First-principles data

According to optB88-vdW//r²SCAN+rVV10, HfCl4 adsorbed on a full inhibitor layer of (3-aminopropyl)triethoxysilane (bound by APTES + H* → SiC7H18NO2* + C2H6O; 1.4 per nm²), less one molecule per cell, on amorphous SiO$_{2}$ film surface with an areal OH density of 4.1/nm² (supercell area of 1.45 nm²) (remark: not checked against measurements; one patch of a glass that a learned potential made; the slab has a lower form) has a molecular adsorption energy (negative if bound) of -1.74 eV.